DFT results

With DD-PBE0, we obtain for F-doped amorphous In-Ga-O (one F_O, In:Ga = 1:2) (at an O site originally bonded to Ga at 1.89 Å, Ga at 2.10 Å, In at 2.21 Å, In at 2.24 Å, Fermi level at the conduction band minimum, against ½F2 and ½O2) (remark: a learned potential made the glass; not checked against measurements; one site in one model) a ΔEf (charge +1) of -0.58 eV.

Calculations on N at the Σ5 (001) twist grain boundary in bcc Mo (one solute atom per 0.99 nm²) with PBEsol (remark: the same calculation in r2SCAN missed its lab check) yield a min E_seg vs. interstitial solute in bulk Mo (E_seg < 0: segregation favored) of -2.60 eV.

With r2SCAN-D4//ωB97X-D3(BJ), we obtain for the gas-phase dissociation AsCl2(NEtMe) → AsCl2 + NEtMe (remark: not checked against measurements) a bond dissociation energy D_0 of 2.32 eV.

Calculations on Mg5Ga2 (Ibam) (r2SCAN structure, axes c < a < b) with HSE06 + Boltzmann transport with a constant relaxation time (remark: the same calculation in r2SCAN missed its lab check on Hall coefficients for a constant mean free path; the mean Hall coefficient's sign depends on the scattering that is assumed) yield a low-field ordinary Hall constant at 295 K for a field applied along the a direction (positive if hole-like) of -1.33 ×10⁻¹⁰ m³/C, a low-field Hall coefficient R0 for H ∥ b at T = 295 K of -2.42 ×10⁻¹⁰ m³/C, a low-field ordinary RH (295 K, H ∥ c) of 0.310 ×10⁻¹⁰ m³/C and a direction-averaged initial slope dρ_H/dB of the ordinary Hall resistivity at 295 K (negative if electron-like) of -1.15 ×10⁻¹⁰ m³/C.

With DD-RSH-CAM, we obtain for an Al atom occupying a Si lattice site (Al_Si) in Si2ON2 (Cmc2_1, no. 36) a dNN(Al–O) at q = +1 of 1.65 Å, an Al off-site displacement, q = +1 of 0.16 Å, a dNN(Al–O) at q = 0 of 1.68 Å, an Al off-site displacement, q = 0 of 0.17 Å, a dNN(Al–O) at q = -1 of 1.71 Å and an Al off-site displacement, q = -1 of 0.06 Å.

With ωB97X-D3(BJ), we obtain for gaseous Ta(NMe2)3⁻ (doublet, anion of: tris(dimethylamido)tantalum) (remark: the ion is at best metastable) a smallest tantalum–nitrogen internuclear separation (central atom to ligand) of 2.014 Å, a maximum centre-to-ligand Ta–N distance of 2.050 Å, a narrowest N–Ta–N angle of 106 degrees and a θ_max(N–Ta–N) of 138 degrees.

Calculations on a Cl atom (bonded to 3 Cu of the surface; one of 2 alike) of reacted GeCl2 (split into Ge (on Cu) and 2 × Cl (on Cu)) on pristine copper (111) substrate (coverage 1.14 per nm²) with PBEsol ΔSCF on r2SCAN+rVV10 geometries (remark: not checked against measurements; other products may be lower) yield a chemical shift of the chlorine 2p3/2 binding energy relative to chlorine bonded to germanium in GeCl2 vapour, corrected by adding the work function of the adsorbate-free surface of -2.40 eV.

Calculations on an O vacancy (V_O) in sapphire (Al2O3) (net spin 0 μB at charge 0 and 1 μB at charge -1) with HISS (remark: one charge is never the lowest (negative U)) yield a generalised configuration coordinate offset ΔQ between the 0 and -1 charge states of 3.27 amu^½ Å and a largest atomic displacement between the 0 and -1 charge states of 0.49 Å.

Calculations on the etch reaction 1/2 In2O3(s) + 3 Hacac(g) → In(acac)3(g) + 1.5 H2O(g) of bulk crystalline In2O3 (Ia-3) with r2SCAN+rVV10 yield an overall reaction energy per removed atom of 0.11 eV.

With PBEsol (partly with r2SCAN force constants) + T-matrix and Boltzmann transport, we obtain for a Ge atom occupying a C lattice site (Ge_C) in 3C-SiC (charge +2, 2 unpaired electrons, no free-carrier scattering, 1e20 defects/cm³) (remark: the same calculation in r2SCAN missed its lab check on dopants that give free carriers; the defect's scattering is probably a little low; leaves out scattering by the defect's spin or reorientation; may not be converged in the phonon mesh; rough, as its electronic state depends on the k-points) a lattice thermal conductivity κL at room temperature for a boundary mean free path of 20 nm of 26.5 W/mK, a lattice thermal conductivity κL at room temperature for a boundary mean free path of 100 nm of 52.4 W/mK and a lattice thermal conductivity κL at room temperature for a boundary mean free path of 1000 nm of 81.6 W/mK.

With PBEsol, we obtain for Be-doped rutile TiO2 with 1 Be replacing Ti and 1 O vacancy per 12 formula units (lowest arrangement found, stress-free, space group P1, the ideal rutile cell's axes a ≤ b, single domain at 0 K and fixed strain) (remark: the same calculation in r2SCAN+rVV10 missed its lab check; a very soft mode makes the permittivity uncertain along one axis; the cell is polar, so this may be a frozen ferroelectric's response; undoped rutile TiO2 comes out much too soft) a static relative permittivity εr (lowest principal value) of 87.0, an intermediate principal component of the diagonalized static dielectric tensor of 102 and an ε_static (largest eigenvalue) of 265.

With r2SCAN+rVV10, we obtain for CF3COOH adsorbed on α-quartz SiO2(0001) with 9.7 × 10¹⁴ geminal silanols per cm² (coverage 0.70 per nm², intact) a surface deformation energy of 0.27 eV, an adsorbate deformation energy of 0.08 eV, an interaction energy of the deformed adsorbate and surface of -0.99 eV and a nonlocal dispersion contribution to the adsorption energy of -0.20 eV.

Calculations on an O atom (bonded to H and C; donating an H bond to N) of intact adsorbed EtCOOH on bare TiN(100) (coverage 0.86 per nm²) with PBEsol ΔSCF on r2SCAN+rVV10 geometries (remark: not checked against measurements; at best metastable, as a reacted form is lower; the hole is probably overscreened in this small cell) yield a core-level O 1s binding-energy shift (relative to O bonded to H and C in gaseous EtCOOH, after adding the adsorbate-free surface's work function) of -3.44 eV.

With ωB97M-V/C-PCM//B3LYP-D4, we obtain for the aqueous oxidation of the Ge-Ge bond of Ge(SiH3)2(OH)-GeH3 (a cluster model of SiGe) by H2O2 (3 further explicit waters, etchant at 1 mol/L, one-step oxidation) (remark: this method missed its lab check; B3LYP-D4 and ωB97M-V disagree, so the saddle may be misplaced; probably too high, as this functional overestimates saddles with a long O-O bond; ωB97M-V's barriers for Ge and SiGe are far above those from measured etch rates) a maximum Gibbs energy rise from the reactants or any minimum to a later transition state at 25 °C of 160.5 kJ mol⁻¹ and a log10(k_Eyring/s⁻¹) per bond at 25 °C with 1 mol/L etchant of -15.3.

With LAK on r2SCAN geometries, we obtain for an In atom (neighbours O at 2.14, 2.18, 2.19, 2.23, 2.24 and 2.35 Å; nearest metal Ga at 2.96 Å; 4.55 Å from the defect) at interstitial H (charge 0; as H on metal; nearest metals Zn at 1.8 Å, Zn at 1.9 Å, In at 2.5 Å, Ga at 2.8 Å and Zn at 3.4 Å) in amorphous InGaZnO4 quenched at 3 K/ps (remark: a learned potential made the glass; the structure isn't a minimum in HSE06; the isotropic part lacks core polarization; this form is never the stable one in HSE06) an isotropic hyperfine parameter a for In-115 of -34.4 MHz, a smallest-magnitude principal value of the ¹¹⁵In hyperfine tensor of -32.5 MHz, an A_mid(¹¹⁵In) (hyperfine principal value of intermediate magnitude) of -35.1 MHz and a ¹¹⁵In HFCC (largest-magnitude principal component) of -35.7 MHz.

Calculations on the initial uptake of bis(ethylcyclopentadienyl)ruthenium after the inhibitor 3-hexyne (100 Pa; a full layer wherever it stays) on bare Cu(111) surface versus a methylated amorphous SiO2 surface used to model SiOCH, with 2.8 Si-CH3 and 1.4 OH per nm² (precursor at 10 Pa) with transition-state theory on r2SCAN+rVV10 (no better than guessing on published processes) (remark: this method missed its lab check on sticking probabilities; first steps on ideal surfaces, not a film's selectivity; one patch of a glass that a learned potential made; the slab may have a lower form; this approach missed its lab check on selectivity; uptake on Cu(111) is rough; uptake on SiOCH may be too high) yield a log10 of the uptake rate ratio of Cu(111) to SiOCH at 250 °C of 4.3 and a log10 of the uptake rate ratio of Cu(111) to SiOCH at 350 °C of 2.9.

With optB88-vdW//r2SCAN+rVV10, we obtain for the reaction Ru(tmm)(CO)3 → Ru(tmm)(CO)2* + CO (Ru(tmm)(CO)3 = tricarbonyl(trimethylenemethane)ruthenium) at a full inhibitor layer of ethanol (bound by EtOH + OH* → C2H5O* + H2O; 4.1 per nm²), less one molecule per cell, on amorphous TiO2 with 4.1 OH per nm² (1.46 nm² cell) (remark: not checked against measurements; one patch of a glass that a learned potential made) an adsorbed-product state energy with respect to the isolated reactants of 0.51 eV and a reaction energy from the separated reactants to the separated products of 0.83 eV.

Calculations on N-doped amorphous Ga-Zn-O (one N_O, Ga:Zn = 5:1) (at an O site originally bonded to Ga at 1.83 Å, Ga at 1.86 Å, Ga at 1.93 Å) with DD-PBE0 (remark: a learned potential made the glass; not checked against measurements, and a related check on crystals missed; a single hole may be bound too weakly; one site in one model; includes a lasting rearrangement of the glass) yield a correlation energy U including structural relaxation of 0.45 eV.

Calculations on F-doped amorphous In-Ga-O (one F_O, In:Ga = 1:1) (at an O site originally bonded to Ga at 1.85 Å, Ga at 1.88 Å, Ga at 2.04 Å) with HISS (remark: a learned potential made the glass; not checked against measurements; one site in one model; includes a lasting rearrangement of the glass) yield an E_CBM - E(+1/-1) of -1.10 eV.

Calculations on the reaction Si(nBu)(OH)3 → Si(nBu)(OH)2* + OH* (Si(nBu)(OH)3 = butyltrihydroxysilane) on amorphous HfO2 with 6.7 OH per nm² (1.19 nm² cell) with rev-vdW-DF2//r2SCAN+rVV10 (remark: not checked against measurements; one patch of a glass that a learned potential made; other bonds change too) yield an adsorbed-product state energy with respect to the isolated reactants of -0.92 eV.

Calculations on the reaction C6H17N2Si* + NH3 → SiMe2(NMe2)2 + NH2* at a full inhibitor layer of bis(dimethylamino)dimethylsilane (bound by SiMe2(NMe2)2 → SiC6H17N2* + ½ H2; 1.9 per nm²) on clean (0001) surface of ruthenium (1.57 nm² cell) with optB88-vdW//r2SCAN+rVV10 (remark: r2SCAN+rVV10 missed its lab check on layers' densities and losses; the reference surface relaxed to a lower form) yield an activation energy Ea referenced to the adsorbed state of 1.17 eV, an ETS − E(separated reactants) of 0.70 eV, an adsorbed-product state energy with respect to the isolated reactants of -0.38 eV, a reaction energy from the separated reactants to the separated products of 0.67 eV and a desorption energy of the gaseous by-product of 1.05 eV.

Calculations on the gas-phase dissociative ionization e⁻ + Ru(allyl)2(CO) → Ru(allyl)2 + CO⁺ + 2 e⁻ with r2SCAN-D4//ωB97X-D3(BJ) (remark: not checked against measurements; a ground state's spin is unsure) yield a 0 K thermochemical limit for the reaction of 16.06 eV.

With transition-state theory on r2SCAN+rVV10, we obtain for the reaction HfCl4 → HfCl3* + Cl* on wurtzite CoO(0001) with 5.7 bridging OH per nm² (a model of cobalt's native oxide) (1.40 nm² cell, gas at 10 Pa) (remark: this method missed its lab check on sticking probabilities; includes a rearrangement of the surface) a log10 of the net turnover frequency in s⁻¹ at 150 °C, neglecting competing reactions of 4.2, a log10 of the net turnover frequency in s⁻¹ at 250 °C, neglecting competing reactions of 4.1, a log10 of the net turnover frequency in s⁻¹ at 350 °C, neglecting competing reactions of 4.0 and a log10 of the net turnover frequency in s⁻¹ at 450 °C, neglecting competing reactions of 3.8.

Calculations on the reaction Rh(EtCp)(CO)2* → Rh(CO)2* + (EtCp)* on Rh(111) with rev-vdW-DF2 (remark: this method missed its lab check; it probably has a faster way to split; DFT didn't follow the whole path) yield an intrinsic activation energy of the surface step, from the adsorbed reactant of 0.33 eV and a transition-state energy referenced to the vapor-phase reactant of -3.04 eV.

With r2SCAN-D4//ωB97X-D3(BJ), we obtain for the ligand redistribution MoCl5(g) + SiH2I2(g) → MoCl4I(g) + SiH2ClI(g) (remark: not checked against measurements) an enthalpy change from reactants to products at 298 K of -23.0 kJ mol⁻¹.

With HSE06+D3(BJ), we obtain for a Se vacancy with added F near the interface of amorphous HfO2 on monolayer WSe2 (1.6 Å into the monolayer WSe2 from interface 1) (remark: one site in one model) a net spin polarization N↑ − N↓ in charge state +1 of 0.00 μ_B, a distance from the F atom to its nearest bonded neighbor, W, in the +1 charge state of 2.227 Å and an IAO charge of the F atom, charge state +1 of -0.50 e.

Calculations on perovskite SrZrO3 ((001) film at +3% biaxial strain, space group Pnma, pseudocubic axes a ≤ b, single domain at 0 K and fixed strain) with LDA (remark: not checked against measurements) yield an average total (electronic + ionic) dielectric constant of 52.1, a static εr perpendicular to the film surface of 29.7, a static dielectric constant ε0 in the a direction of 63.2, a static permittivity εb of 63.2 and a static permittivity εc of 29.7.

Calculations on the etch step (*Si)SiCl3 + HCl(g) → *SiH + SiCl4(g) (HCl breaking the last Si-Si back bond; once the site has reacted with 2 HCl) on Si(111) with every top Si atom bearing a single H (1.15 nm² cell) with r2SCAN+rVV10 (remark: this method missed its lab check on barriers; a higher saddle may lie on the way; other bonds change too) yield an activation energy Ea, referenced to the adsorbed state of 1.72 eV, a transition-state energy vs. reactants at infinite separation of 1.54 eV, a reverse activation energy from the adsorbed products of 2.39 eV and an overall barrier height with desorption, max(Ej − Ei) for state j after state i of 1.72 eV.

Calculations on F⁻ attack on SiH(SiH3)2–H (molecular model of silicon) in water with rupture of the Si–H bond (1 further explicit water, etchant at 1 mol/L, associative path) with ωB97M-V/SMD//B3LYP-D4 (remark: this method missed its lab check; with so few waters the separated reactants lie too high, so the etchant seems too reactive) yield a ΔEel(separated reactants → reactant complex) of -24.6 kJ mol⁻¹, an electronic energy of the first saddle point (Si–F bond formation) measured from the separated reactants of -17.5 kJ mol⁻¹, an electronic energy ΔE of the addition intermediate referenced to the free reactants of -28.9 kJ mol⁻¹, a relative electronic energy of TS2 (Si–H scission with H transfer, separated reactants = 0) of 58.2 kJ mol⁻¹ and an Eel(product complex) − Eel(separated reactants) of -67.1 kJ mol⁻¹.

Calculations on the vacancy-mediated Mo self-diffusion jump in Mo3Al8 (C2/m, no. 12) (3.33 Å jump with fractional vector -0.19, 0, -0.32, from the 4i Mo site to an equivalent one, cell with β = 101°) with r2SCAN (remark: not checked against measurements) yield a migration barrier of 3.62 eV.

With r2SCAN-D4//ωB97X-D3(BJ), we obtain for the gas-phase dissociative ionization e⁻ + SiHBr2I → SiBr2I + H⁺ + 2 e⁻ (remark: not checked against measurements) a 0 K thermochemical limit for the reaction of 17.04 eV.

With r2SCAN with spin–orbit coupling + Boltzmann transport with a constant mean free path, we obtain for GaTa4Se8 (F-43m) (r2SCAN structure) (remark: the same calculation in r2SCAN missed its lab check) a low-field ordinary Hall constant at 295 K (positive if hole-like) of -16.3 ×10⁻¹⁰ m³/C.